We ran PBEsol on Cd8Se5Te3 (P3m1) and found that its calculated E_LUMO − E_HOMO is 0.053 eV. When a silver-for-silicon substitution in nickel orthosilicate (Fd-3m) (1 of 4 replaced) is calculated with PBEsol, the calculated E_LUMO − E_HOMO is 0.000 eV. We ran AM05 on TiSi2-type Al2Ru and found that its calculated E_LUMO − E_HOMO is 0.067 eV. We ran HSE06+SOC on a vanadium-for-cadmium substitution in rock-salt cadmium sulfide (V doping level: 12.5%) and found that its calculated E_LUMO − E_HOMO is 0.787 eV, its total spin moment per cell is 2.999 Bohr magnetons, its largest on-site spin moment is 2.651 Bohr magnetons and its maximum absolute local orbital moment is 0.067 Bohr magnetons. When a neutral cadmium vacancy in Hg2CdTe3 (Pmm2) (supercell size: 24 atoms) is calculated with LDA, the calculated E_LUMO − E_HOMO is 0.000 eV. When a sulfur-for-arsenic substitution (site 4 of 4) in GaIn3As4 (Pm) (1 of 16 replaced) is calculated with r2SCAN, the calculated E_LUMO − E_HOMO is 0.000 eV. When ε-FeSi (P213) is calculated with LDA, the calculated E_LUMO − E_HOMO is 0.148 eV. We ran r2SCAN on a neutral platinum-on-nickel antisite (site 3 of 3) in Ni3PtO6 (R3) (supercell size: 40 atoms) and found that its calculated E_LUMO − E_HOMO is 0.078 eV. When a neutral tin-on-sulfur antisite (next to 3 Pt) in PtSn4S2Se8 (P3m1) (supercell size: 45 atoms) is calculated with vdW-DF2, the calculated E_LUMO − E_HOMO is 0.000 eV. We ran rVV10 on a neutral Bi vacancy (next to 6 S) in Bi3TeS2 (P-3m1) (48-atom cell) and found that its calculated E_LUMO − E_HOMO is 0.000 eV. When a tin-for-nitrogen substitution in Ag3NO3Se (R3c) (1 of 4 replaced) is calculated with PBEsol, the calculated E_LUMO − E_HOMO is 0.000 eV. We ran TPSSh on a neutral arsenic vacancy (site 3 of 4) in Al5InAs6 (R3) (supercell size: 24 atoms) and found that its calculated E_LUMO − E_HOMO is 0.000 eV and its largest on-site spin moment is 0.083 Bohr magnetons. When an yttrium-for-ytterbium substitution in ZnYb2S2Te2O14 (P-1) (1 of 4 replaced) is calculated with HSE06 (remark: 4f levels left out), the calculated E_LUMO − E_HOMO is 5.889 eV. When Pd substituting for W in hexagonal WSi2 (P6222) (1 in 9) is calculated with HSE06, the calculated E_LUMO − E_HOMO is 0.189 eV. We ran HSE06 on a tungsten-for-cadmium substitution in stannite-type SnCdCu2Te4 (1 of 4 replaced) (remark: doubtful: the result may have an error that comes from the set-up or the analysis) and found that its calculated E_LUMO − E_HOMO is 0.000 eV. When an indium-for-lead substitution (site 3 of 3) in CdPb3S2Te2 (Pm) (In doping level: 16.7%) is calculated with rSCAN, the calculated E_LUMO − E_HOMO is 0.000 eV. We ran r2SCAN+D3(BJ) on a neutral gallium-on-indium antisite (next to 4 As) in GaIn3As3Sb (Amm2) (supercell size: 32 atoms) and found that its calculated E_LUMO − E_HOMO is 0.000 eV. We ran r2SCAN+rVV10 on a cobalt-for-copper substitution in SnCdCu2SeTe3 (Cm) (1 of 8 replaced) and found that its calculated E_LUMO − E_HOMO is 0.000 eV. We ran r2SCAN on a mercury-for-aluminum substitution in Al2Sr3Ge4 (C2/m) (1 of 6 replaced) and found that its calculated E_LUMO − E_HOMO is 0.000 eV. When a zirconium-for-magnesium substitution in cubic magnesium silicide (Zr doping level: 3.85%) is calculated with PBEsol, the calculated E_LUMO − E_HOMO is 0.000 eV. We ran HSE06 on a silver-for-lead substitution (5-fold site) in CdPb3S4 (Imm2) (1 of 9 replaced) and found that its calculated E_LUMO − E_HOMO is 0.000 eV. When a phosphorus-for-oxygen substitution (5-fold site) in magnesium metavanadate (C2/m) (1 of 36 replaced) is calculated with HSE06, the calculated E_LUMO − E_HOMO is 1.984 eV, the total spin moment per cell is 1 Bohr magnetons and the largest on-site spin moment is 0.748 Bohr magnetons. We ran HSE06 on Ta substituting for Ti in Sn2TiO4 (P42/mbc) (1 in 4) and found that its calculated E_LUMO − E_HOMO is 0.725 eV, its total spin moment per cell is 1 Bohr magnetons and its largest on-site spin moment is 0.692 Bohr magnetons. When a gallium-for-indium substitution in silver indium telluride (P-4m2) (1 of 8 replaced) is calculated with LDA, the calculated E_LUMO − E_HOMO is 0.000 eV.